Within DFT-PBE, orthorhombic Ni3FeB2 [#42] is found to have a lattice parameter a of 4.223 Å, a b-axis length of 7.126 Å, a c-axis length of 7.069 Å, a D_calc of 7.915 g cm⁻³, an average distance from each atom to its closest neighbor of 2.133 Å and a shortest bond length from B to its first coordination sphere of 2.112 Å.

monoclinic Ni4SiGe3 [#6] ((010) biaxial strain, ε = -0.75%) was studied in DFT-PBEsol, where its lattice parameter a equals 5.240 Å, its b-axis length equals 3.439 Å, its c-axis length equals 5.652 Å, its D_calc equals 7.837 g cm⁻³, its average distance from each atom to its closest neighbor equals 2.305 Å and its shortest bond length from Si to its first coordination sphere equals 2.256 Å.

orthorhombic SnCuNi2 [#40] ((001) biaxial strain, ε = +0.5%) was studied in DFT-PBEsol, where its lattice parameter a equals 4.258 Å, its b-axis length equals 9.268 Å, its c-axis length equals 5.225 Å, its D_calc equals 9.652 g cm⁻³, its average distance from each atom to its closest neighbor equals 2.526 Å and its shortest bond length from Cu to its first coordination sphere equals 2.497 Å.

hexagonal ReMoTe4 [#187] was studied in rev-vdW-DF2, where its lattice parameter a equals 3.592 Å, its c-axis length equals 13.71 Å, its D_calc equals 8.593 g cm⁻³ and its average distance from each atom to its closest neighbor equals 2.718 Å.

monoclinic Co2CaGe2O8 [#9] was studied in PBE+U, where its lattice parameter a equals 9.226 Å, its b-axis length equals 5.380 Å, its c-axis length equals 15.33 Å and its β (conventional cell) equals 90.60 deg.

monoclinic ZnMg5O6 [#12] ((001) biaxial strain, ε = -1%) was studied in DFT-PBE, where its lattice parameter a equals 13.00 Å, its b-axis length equals 2.987 Å, its c-axis length equals 6.054 Å, its D_calc equals 4.105 g cm⁻³, its average distance from each atom to its closest neighbor equals 2.104 Å and its shortest bond length from Mg to its first coordination sphere equals 2.096 Å.

rhombohedral Bi2ZrMg [#166] ([0001] axis strained uniaxially by +0.5%) was studied in DFT-PBEsol, where its lattice parameter a equals 4.124 Å, its c-axis length equals 21.88 Å, its D_calc equals 8.249 g cm⁻³, its average distance from each atom to its closest neighbor equals 2.994 Å, its shortest bond length from Mg to its first coordination sphere equals 3.007 Å and its maximum distance from Mg to its first-shell neighbors equals 3.007 Å.

Within DFT-PBEsol, tetragonal Al2FeLa3O9 [#123] ((001) biaxial strain, ε = -1.2%) is found to have a lattice parameter a of 3.730 Å, a c-axis length of 11.50 Å, a D_calc of 6.962 g cm⁻³, an average distance from each atom to its closest neighbor of 2.027 Å, a shortest bond length from O to its first coordination sphere of 1.865 Å and a maximum distance from O to its first-shell neighbors of 1.946 Å.

Within rev-vdW-DF2, trigonal MoWSeTe3 [#156] ((0001) biaxial strain, ε = -0.5%) is found to have a lattice parameter a of 3.460 Å, a c-axis length of 13.84 Å, a D_calc of 8.582 g cm⁻³, an average distance from each atom to its closest neighbor of 2.672 Å, a shortest bond length from Se to its first coordination sphere of 2.565 Å and a maximum distance from Se to its first-shell neighbors of 2.565 Å.

Within DFT-PBEsol, rhombohedral TiSiC2 [#160] is found to have a lattice parameter a of 3.169 Å, a c-axis length of 15.99 Å, a D_calc of 3.583 g cm⁻³, an average distance from each atom to its closest neighbor of 1.927 Å, a shortest bond length from C to its first coordination sphere of 1.900 Å and a maximum distance from C to its first-shell neighbors of 2.068 Å.

WMoCo6 [P-6m2] (at 5 GPa) was studied in DFT-PBEsol, where its lattice parameter a equals 5.012 Å, its c-axis length equals 4.013 Å, its D_calc equals 12.04 g cm⁻³, its average distance from each atom to its closest neighbor equals 2.447 Å, its shortest bond length from W to its first coordination sphere equals 2.503 Å and its maximum distance from W to its first-shell neighbors equals 2.506 Å.

Within DFT-PBEsol, tetragonal Sn2LaNaO6 [#121] ((110) biaxial strain, ε = -2%) is found to have a lattice parameter a of 5.592 Å, a c-axis length of 8.038 Å, a D_calc of 6.549 g cm⁻³, an average distance from each atom to its closest neighbor of 2.116 Å, a shortest bond length from Na to its first coordination sphere of 2.511 Å and a maximum distance from Na to its first-shell neighbors of 2.796 Å.